Calculated properties

Formula; Symmetry; Case; Method; Remark; Result
BFe₅Si₂; I4/mcm, tetragonal; -; r²SCAN, for the best-conducting or the mean polarisation; above a zero of ε1 at 1.83 eV that is too damped to count; ħω_p of the lowest plasmon (most conductive polarisation or polarisation average) 21.50 eV
La₃Si₃Zn; Cmcm, orthorhombic; -; r²SCAN, for the best-conducting or the mean polarisation; above a zero of ε1 at 0.28 eV that is too damped to count; ħω_p of the lowest plasmon (most conductive polarisation or polarisation average) 13.25 eV
PrThPd6; Fm-3m; -; r²SCAN, for the best-conducting or the mean polarisation; -; ħω_p of the lowest plasmon (most conductive polarisation or polarisation average) 0.94 eV
N₄SiTa₃; Pm3̄m, cubic; -; r²SCAN, for the best-conducting or the mean polarisation; above a zero of ε1 at 5.00 eV that is too damped to count; ħω_p of the lowest plasmon (most conductive polarisation or polarisation average) 21.76 eV
B2 ZnZr; -; -; r²SCAN, for the best-conducting or the mean polarisation; above a zero of ε1 at 0.22 eV that is too damped to count; ħω_p of the lowest plasmon (most conductive polarisation or polarisation average) 15.27 eV
Bi₂NiTi₄; I4/mcm, tetragonal; -; r²SCAN+rVV10, for the best-conducting or the mean polarisation; -; ħω_p of the lowest plasmon (most conductive polarisation or polarisation average) 16.84 eV
L12 trinickel silicide; -; -; r²SCAN, for the best-conducting or the mean polarisation; above a zero of ε1 at 0.23 eV that is too damped to count; ħω_p of the lowest plasmon (most conductive polarisation or polarisation average) 20.31 eV
C₃Nb₆Si; P2₁/m, monoclinic; -; r²SCAN, for the best-conducting or the mean polarisation; above a zero of ε1 at 1.11 eV that is too damped to count; ħω_p of the lowest plasmon (most conductive polarisation or polarisation average) 21.43 eV
BiLaSb; P4/nmm, tetragonal; -; r²SCAN+rVV10, for the best-conducting or the mean polarisation; above a zero of ε1 at 3.10 eV that is too damped to count; ħω_p of the lowest plasmon (most conductive polarisation or polarisation average) 14.06 eV
CHfNb₂; Cmmm, orthorhombic; -; r²SCAN, for the best-conducting or the mean polarisation; above a zero of ε1 at 1.59 eV that is too damped to count; ħω_p of the lowest plasmon (most conductive polarisation or polarisation average) 19.94 eV
Co₃RuSc₄; P4/mmm, tetragonal; -; r²SCAN, for the best-conducting or the mean polarisation; above a zero of ε1 at 0.56 eV that is too damped to count; ħω_p of the lowest plasmon (most conductive polarisation or polarisation average) 12.83 eV
Co₃Fe₂Mn; P4/mmm, tetragonal; -; r²SCAN, for the best-conducting or the mean polarisation; above a zero of ε1 at 0.99 eV that is too damped to count; ħω_p of the lowest plasmon (most conductive polarisation or polarisation average) 9.00 eV
NaCl-type protactinium mononitride; -; -; r²SCAN, for the best-conducting or the mean polarisation; above a zero of ε1 at 1.38 eV that is too damped to count; ħω_p of the lowest plasmon (most conductive polarisation or polarisation average) 13.90 eV
PdTa; P4/nmm, tetragonal; -; r²SCAN, for the best-conducting or the mean polarisation; above a zero of ε1 at 0.93 eV that is too damped to count; ħω_p of the lowest plasmon (most conductive polarisation or polarisation average) 13.03 eV
Cu3TiTe4; P-43m; -; r²SCAN+rVV10, for the best-conducting or the mean polarisation; above a zero of ε1 at 0.81 eV that is too damped to count; ħω_p of the lowest plasmon (most conductive polarisation or polarisation average) 3.75 eV
Al₃C₃Ti; P6₃/mmc, hexagonal; wavelength: 633, thickness: 10; r²SCAN, for the best-conducting or the mean polarisation; -; "ħω_p of the lowest plasmon (most conductive polarisation or polarisation average) 1.32 eV; photon energy at which the imaginary part of the interband dielectric function reaches 1 (highest-conductivity polarization or polarization average) 0.80 eV"
zirconium cobalt trihydride (ZrCoH₃); Cmcm, orthorhombic; wavelength: 633, thickness: 10; r²SCAN, for the best-conducting or the mean polarisation; above a zero of ε1 at 0.38 eV that is too damped to count; ħω_p of the lowest plasmon (most conductive polarisation or polarisation average) 19.35 eV
B₆Na; Pm3̄m, cubic; -; r²SCAN, for the best-conducting or the mean polarisation; -; ħω_p of the lowest plasmon (most conductive polarisation or polarisation average) 2.26 eV
AcNiZn₂; Pnma, orthorhombic; -; r²SCAN, for the best-conducting or the mean polarisation; -; ħω_p of the lowest plasmon (most conductive polarisation or polarisation average) 12.37 eV
1T'-tantalum(IV) telluride; -; -; r²SCAN, for the best-conducting or the mean polarisation; above a zero of ε1 at 1.57 eV that is too damped to count; ħω_p of the lowest plasmon (most conductive polarisation or polarisation average) 18.88 eV
Zr4AgIn3; I4/mmm; -; r²SCAN, for the best-conducting or the mean polarisation; above a zero of ε1 at 1.88 eV that is too damped to count; ħω_p of the lowest plasmon (most conductive polarisation or polarisation average) 13.91 eV
AlCa₇O₂Tl₂; Amm2, orthorhombic; -; r²SCAN, for the best-conducting or the mean polarisation; above a zero of ε1 at 0.68 eV that is too damped to count; ħω_p of the lowest plasmon (most conductive polarisation or polarisation average) 8.48 eV
PdSmSn; Pnma, orthorhombic; -; r²SCAN, for the best-conducting or the mean polarisation; above a zero of ε1 at 1.19 eV that is too damped to count; ħω_p of the lowest plasmon (most conductive polarisation or polarisation average) 13.48 eV
Fe6IrSi; P4/mmm; -; r²SCAN, for the best-conducting or the mean polarisation; above a zero of ε1 at 7.28 eV that is too damped to count; ħω_p of the lowest plasmon (most conductive polarisation or polarisation average) 17.64 eV
BiSc₂Se; P6₃/mmc, hexagonal; -; r²SCAN+rVV10, for the best-conducting or the mean polarisation; above a zero of ε1 at 1.19 eV that is too damped to count; ħω_p of the lowest plasmon (most conductive polarisation or polarisation average) 16.27 eV
Au₆NdSi₂; P4/mmm, tetragonal; -; r²SCAN, for the best-conducting or the mean polarisation; above a zero of ε1 at 6.25 eV that is too damped to count; ħω_p of the lowest plasmon (most conductive polarisation or polarisation average) 12.12 eV
D019 InTi₃; -; wavelength: 532, thickness: 10; PBEsol, for the best-conducting or the mean polarisation; above a zero of ε1 at 0.57 eV that is too damped to count; ħω_p of the lowest plasmon (most conductive polarisation or polarisation average) 13.76 eV
AsCu₈; I4/mmm, tetragonal; -; r²SCAN+rVV10, for the best-conducting or the mean polarisation; -; ħω_p of the lowest plasmon (most conductive polarisation or polarisation average) 13.72 eV
zirconium sulfocarbide MAX phase; -; wavelength: 633, thickness: 10; PBEsol, for the best-conducting or the mean polarisation; above a zero of ε1 at 2.61 eV that is too damped to count; ħω_p of the lowest plasmon (most conductive polarisation or polarisation average) 20.12 eV
O₂Sc₂Sn; I4/mmm, tetragonal; -; r²SCAN+rVV10, for the best-conducting or the mean polarisation; above a zero of ε1 at 2.49 eV that is too damped to count; ħω_p of the lowest plasmon (most conductive polarisation or polarisation average) 13.24 eV
B₂NiTi₂; Cmmm, orthorhombic; -; r²SCAN+rVV10, for the best-conducting or the mean polarisation; above a zero of ε1 at 1.38 eV that is too damped to count; ħω_p of the lowest plasmon (most conductive polarisation or polarisation average) 20.73 eV
BiO₂Y₂; I4/mmm, tetragonal; wavelength: 633, thickness: 10; PBEsol, for the best-conducting or the mean polarisation; -; ħω_p of the lowest plasmon (most conductive polarisation or polarisation average) 2.10 eV